DFT results

formula & case & functional & remark & EB(Hf 4f7/2) (adsorbate-free surface E_vac = 0, calibrated to one experimental line) [eV] \\
\hline
hydroxylated monoclinic HfO2(-111), with 2.3 terminal OH and 2.3 bridging OH per nm² & surface Hf atom (bonded to 6 O, and to N of the adsorbate; 1.4 Å below the adsorbate-free surface's top heavy atom; one of 2 alike) beside reacted W(NtBu)2(NMe2)2 (turned into C12H31N4OW (with OH from the slab, on Hf and O)), coverage 0.57 per nm² & PBEsol ΔSCF on r²SCAN+rVV10 geometries & its lab check passed, but had no case like this; its calibration, in a metal, may not carry over; other products may be lower; less sure for a transition metal in a compound & 21.02 \\